First-principles data

compound; symmetry; method; reflectivity for light of wavelength 450 nm [%]; reflectivity for light of wavelength 550 nm [%]; reflectivity for light of wavelength 633 nm [%]; reflectivity for light of wavelength 650 nm [%]
HfPd₅Zn; P4/mmm, #123; r²SCAN; 63; 52; 45; 45
Sr₂PdSi₃; Fmmm, #69; r²SCAN; 34; 34; 40; 41
Fe4Rh; I4/mmm; r²SCAN; 54; 56; 53; 53
Y₂Ni₂Sb; P4/mbm, #127; r²SCAN; 50; 54; 57; 57
HfZrPd4Al2; P-6m2; r²SCAN; 48; 41; 33; 31
TbOsB4; Pbam; r²SCAN; 42; 39; 39; 39
CaZn₂Al₄; Cmmm, #65; r²SCAN; 73; 71; 70; 71
Mn₂GaC; R-3m, #166; r²SCAN; 53; 59; 58; 58
Ca₄LaS₅; I4/mmm, #139; r²SCAN; 13; 10; 9; 8
YSc₂O₄; Cmcm, #63; r²SCAN; 4; 16; 37; 40
CaPd6In5; Cmmm; r²SCAN; 44; 47; 51; 52
PtCu₂Au; Fm-3m, #225; r²SCAN; 52; 60; 65; 65
BaCaGa; P4/nmm, #129; r²SCAN; 48; 46; 51; 50
Sc₄PtAl₃; P4/mmm, #123; r²SCAN; 51; 57; 61; 61
GdMo₂Al₄; I4/mmm, #139; r²SCAN; 48; 49; 50; 52
Y₄InGe₃; Pmm2, #25; r²SCAN; 45; 44; 41; 40
Ba₂ZnAl₄Ge₃; P-4m2, #115; r²SCAN; 54; 57; 56; 57
Ti₃B₄; Immm, #71; r²SCAN; 51; 47; 48; 47
Pd₈In₂Se; P4/mmm, #123; r²SCAN; 58; 64; 66; 66
La₄Rh₈P₉; Cmcm, #63; r²SCAN; 44; 46; 47; 47
Ca₅Al₂; Ibam, #72; r²SCAN; 59; 61; 59; 59
HfTiRu₂; Fm-3m, #225; r²SCAN; 54; 56; 56; 56
Ta₂MoTe₆; C2/m, #12; r2SCAN+rVV10; 40; 40; 38; 37
Fe2MnSn; I4mm; r²SCAN; 52; 53; 57; 57